PBEsol predicts that SiO2 in P6222 (remark: doubtful: it includes the strain energy of another functional's geometry) has a relative energy E_rel (reference: P3221 structure) of 5.44 meV/atom.